First-principles data

The reaction YCl2* + F* → Y vacancy + YFCl2(g) at a top Y atom (originally bonded to 3 O and 3 F) on fluorinated bixbyite Y2O3(111), with 3.1 F per nm² (1.94 nm² cell) was studied in rev-vdW-DF2//r²SCAN+rVV10 (remark: not checked against measurements; a state may be metastable), where its desorption energy of the etch product equals 7.89 eV.
Within r²SCAN+rVV10, EtOH adsorbed on bare β-Si3N4(0001) (coverage 0.67 per nm², intact) (remark: the surface is metastable, as it has a lower form; at best metastable, as a reacted form is lower in r2SCAN+rVV10) is found to have a net Bader charge on the adsorbate of 0.04 e and a vacuum level shift on adsorption of -0.64 eV.
C on Al's site next to interstitial O in alpha-Al2O3 (R-3c) (charge +1, C1 symmetry, local vibrational mode: the highest of 4, mainly a stretch of O-C) was studied in PBEsol at r²SCAN's lattice (remark: its lab check passed, but had no case like this), where its harmonic wavenumber equals 1107 cm-1.
The reaction Ru(tmm)(CO)3 → Ru(tmm)(CO)2* + CO (Ru(tmm)(CO)3 = tricarbonyl(trimethylenemethane)ruthenium) at a full inhibitor layer of acetylacetone (enol) (bound by Hacac + OH* → C5H7O2* + H2O; 3.1 per nm²), less one molecule per cell, on a-Ta2O5 with a surface OH coverage of 4.7 per nm² (1.27 nm² cell, gas at 10 Pa) was studied in transition-state theory on HSE06-D3(BJ)//r²SCAN+rVV10 (remark: not checked against measurements; an unconfirmed saddle; one patch of a glass that a learned potential made; the slab has a lower form; with estimated vibrations), where its log10 of the net rate per site in s⁻¹, ignoring competing reactions (150 °C) equals -8.8, its log10 of the net rate per site in s⁻¹, ignoring competing reactions (250 °C) equals -7.0 and its log10 of the net rate per site in s⁻¹, ignoring competing reactions (350 °C) equals -5.8.
Within HSE06, wurtzite-type GaN with calcium substituted on 4.17% and hafnium on 4.17% of the cation sites (stress-free, one quasi-random Ga44Ca2Hf2N48 cell) (remark: this method missed its lab check) is found to have a calculated band gap (counting any defect levels) of 3.13 eV.
The Ti–vacancy complex (TiSi–VC) in 4H-SiC (4H polytype, charge -1, spin 1/2, on the hexagonal site of C and the quasi-cubic site of Si, about Cs symmetry, nucleus: Ti with 3 C at 2.07 to 2.19 Å and 1 Si at 2.63 Å, part of the defect and with the most spin) was studied in HSE06 (remark: transition-metal guests' couplings missed their lab check; the orbital term is left out, and may be large), where its axial ⁴⁷Ti hyperfine coupling b (A∥ = a + 2b) equals -8.59 MHz.
Br-covered TiN(100) at a coverage of 1.4 Br atoms/nm², starting from the clean surface (0.71 nm² cell) was studied in r²SCAN+rVV10 (remark: from a provisional projection), where its mean ICOHP of the intact back bonds to N before the modification (surface Ti bonded to 1 Br of the added atoms) equals -3.52 eV and its mean ICOHP of the intact back bonds to N after the modification (surface Ti bonded to 1 Br of the added atoms) equals -3.11 eV.
the reaction SnF4(g) + e⁻ → SnF3⁺(g) + F(g) + 2e⁻ was studied in r²SCAN-D4//ωB97X-D3(BJ) (remark: not checked against measurements), where its thermochemical threshold energy at 0 K equals 14.67 eV.
an unsupported 6-cation-layer HfO2 (001) slab cleaved from the monoclinic P21/c phase (2×1 cell, bare, doped with 2 N for O and 1 O vacancy per 53 Å² cell, dopants in the middle layers) was studied in r²SCAN on r²SCAN+rVV10 geometries (remark: not checked against measurements), where its solution energy (taking up NH3 and giving off H2O) equals 3.365 eV per N and its magnitude of the change on doping in the vacuum-level step equals 0.15 eV.
Within ωB97M-V//ωB97X-D3(BJ), the gas-phase dissociation Si(NH2)(OMe)2⁺ → Si(NH2)(OMe)⁺ + OCH3 (remark: not checked against measurements) is found to have a dissociation energy at 0 K of 5.28 eV.
gaseous WCl3Br2⁻ (triplet, anion of: dibromotrichlorotungsten) was studied in B2GP-PLYP-D3(BJ)//ωB97X-D3(BJ) (remark: the singlet is spin-contaminated, so the true gap is probably about twice this), where its electronic energy of the singlet relative to the triplet equals 0.40 eV.
the unimolecular gas-phase decomposition of Zr(SH)2 to Zr(SH) + SH was studied in PBE0-D3(BJ)//ωB97X-D3(BJ) (remark: not checked against measurements; a ground state's spin is unsure), where its bond dissociation energy at 0 K equals 4.03 eV.
Within ωB97M-V/C-PCM//B3LYP-D4 with no outer waters and a literature proton hydration energy, the aqueous equilibrium [Ru(C2H6O7P2)(H2O)4]⁺ ⇌ [Ru(C2H5O7P2)(H2O)4] + H⁺ (ligand, in any protonation state: 1-hydroxyethane-1,1-diphosphonate) (remark: the same calculation in ωB97M-V/SMD missed its lab check) is found to have a pKa at 25 °C of -1.1.
Within a collision-limit estimate on ωB97M(2)//PBE0-D3(BJ), the gas-phase reaction TiCl3(OSiH3) → TiCl2(OSiH3) + Cl (remark: not checked against measurements) is found to have a log10 of an upper bound on the high-pressure rate constant in s⁻¹ (200 °C) of -24.7, a log10 of an upper bound on the high-pressure rate constant in s⁻¹ (300 °C) of -17.3 and a log10 of an upper bound on the high-pressure rate constant in s⁻¹ (400 °C) of -12.1.
The reaction Y* + F* + Ga(NMe2)3(g) → Y(NMe2)* + GaF(NMe2)2(g) at a top Y atom (originally bonded to 8 F) on (010) surface of YF3 (1.66 nm² cell) was studied in HSE06-D3(BJ)//r²SCAN+rVV10 (remark: not checked against measurements), where its reaction energy of the ligand's uptake equals 0.67 eV.
the first transition state in the aqueous cleavage of the Si-P bond of SiH2(OH)-PH2 (a cluster model of phosphorus-doped silicon) by HF (3 further explicit waters, etchant at 1 mol/L, associative path; at this point: Si-F forms and 2 H transfers) was studied in ωB97M-V/SMD//B3LYP-D4, where its Si-P Wiberg bond order (bond to the leaving group) equals 0.91, its intrinsic atomic orbital charge on the central Si equals 1.03 e, its intrinsic atomic orbital charge on the leaving P equals -0.23 e and its Si-F Wiberg bond order (forming bond) equals 0.33.